First-principles data

r²SCAN+rVV10 gives a Cl atom (bonded to Ti, and to Ir of the surface; one of 2 alike) of intact adsorbed TiCl4 on Ir(111), with a quarter layer of O in fcc hollows (2×2) (coverage 0.98 per nm²) a Cl–Ti bond length of 2.46 angstrom, a Cl(adsorbate)-Ir(surface) bond distance of 2.40 angstrom and a z − z(top heavy atom of the adsorbate-free surface) of 1.2 angstrom.
r²SCAN+rVV10 predicts that a Cl atom (bonded to Ti; accepting 3 H bonds from O; one of 3 alike) of intact adsorbed TiCl4 on amorphous HfO₂ surface at a coverage of 6.7 OH per nm² (θ = 0.84 nm⁻²) (remark: one small patch, and a learned potential made the glass; a bond of the surface opens) has a Cl–Ti bond length of 2.47 angstrom, a shortest d(H···A) of the accepted O–H···A hydrogen bonds of 2.15 angstrom and a z − z(top heavy atom of the adsorbate-free surface) of 0.2 angstrom.
r²SCAN+rVV10 gives a Cl atom (bonded to Ti, and to 2 Ru of the surface; one of 2 alike) of intact adsorbed TiCl4 on adsorbate-free Ru(0001) (θ = 0.99 nm⁻²) a Cl–Ti bond length of 2.47 angstrom, a Cl(adsorbate)-Ru(surface) bond distance of 2.57 angstrom and a z − z(top heavy atom of the adsorbate-free surface) of 2.2 angstrom.
r²SCAN+rVV10 predicts that a Cl atom (bonded to Ti; accepting an H bond from O; one of 4 alike) of intact adsorbed TiCl4 on hydroxylated MgO(111), with 13.1 bridging OH per nm² (coverage 1.09 per nm²) (remark: a bond of the surface opens) has a Cl–Ti bond length of 2.31 angstrom, a H-to-acceptor distance in the hydrogen bond received from oxygen of 2.13 angstrom and a z − z(top heavy atom of the adsorbate-free surface) of 2.9 angstrom.